At the r2SCAN level, the O_i-N_Si associate in Si (charge +1, Cs symmetry, local vibrational mode: the 3rd highest of 3) shows an angle of the mode eigenvector to a ⟨110⟩ axis at the defect's nitrogen atom of 8 °.